Q: What does r2SCAN-D4//PBE0-D3(BJ) give for the gas-phase reaction Sn(iPr)(NMe2)3 → SnH(NMe2)3 + propene (remark: not checked against measurements)?
A: The reaction enthalpy at 298 K is 102.0 kJ/mol.

Task: estimate the ωB97M(2)//PBE0-D3(BJ) result for the gas-phase reaction HCHO → CO + H2 (remark: not checked against measurements).
Answer: reaction enthalpy at 298 K -2.0 kJ/mol

Q: What does ωB97M-V//PBE0-D3(BJ) give for the gas-phase reaction BH2(vinyl) → BH + C2H4 (remark: not checked against measurements)?
A: The reaction enthalpy at 298 K is 375.7 kJ/mol, the ΔGr at 298 K and 1 bar is 338 kJ/mol, the ΔGr at 500 K and 1 bar is 313 kJ/mol and the ΔGr at 700 K and 1 bar is 287 kJ/mol.

Q: What does ωB97M(2)//PBE0-D3(BJ) give for the gas-phase reaction GeH3(NHtBu) → GeH3(NH2) + Me2C=CH2 (remark: not checked against measurements)?
A: The reaction enthalpy at 298 K is 65.7 kJ/mol.

Q: What does ωB97M(2)//PBE0-D3(BJ) give for the gas-phase reaction SiCl3OCH3 → SiHCl3 + HCHO?
A: The reaction enthalpy at 298 K is 197.5 kJ/mol.

Q: What does ωB97M-V//PBE0-D3(BJ) give for the gas-phase reaction IrCl(CO)2 + H2 → IrH(CO)2 + HCl (remark: not checked against measurements)?
A: The reaction enthalpy at 298 K is 101.0 kJ/mol, the ΔGr at 298 K and 1 bar is 91 kJ/mol, the ΔGr at 500 K and 1 bar is 84 kJ/mol and the ΔGr at 700 K and 1 bar is 77 kJ/mol.

Q: What does r2SCAN-D4//PBE0-D3(BJ) give for the gas-phase reaction BiCl3 + NH3 → BiCl2(NH2) + HCl (remark: not checked against measurements)?
A: The reaction enthalpy at 298 K is 82.4 kJ/mol.

Task: estimate the optB88-vdW//PBE0-D3(BJ) result for the gas-phase reaction Al(C2H5)Br2 → AlHBr2 + C2H4 (remark: the same calculation in ωB97M-V missed its lab check).
Answer: reaction enthalpy at 298 K 120.4 kJ/mol